* clean (111) surface of platinum, recoil ejection of Pt from the surface, outermost Pt atom (9 Pt–Pt bonds to the surface) given a recoil energy of 7.781 eV along the outward normal, 0.80 nm² cell, 0 K, single trajectory: r²SCAN molecular dynamics peak pull-back force F_max(Pt) 2.96 eV/Å, vertical distance risen by Pt at the point of strongest force 1.74 Å, emission angle with respect to the normal at the moment the platinum escapes the surface 1 °, in-plane kinetic energy of Pt on leaving the surface 0.00 eV, slab kinetic energy at the moment of Pt escape 0.33 eV, Δr_max of the slab atoms as the ejected Pt comes clear 0.27 Å